Calculated properties

## Sn2S3Te (No. 166), uniaxial [11-20] strain of +2%, laterally clamped
PET-OMAD-S (machine-learned potential) results
strain-induced change in total energy: 1.900 meV per atom
uniaxial stress σ (positive in tension): 1.187 GPa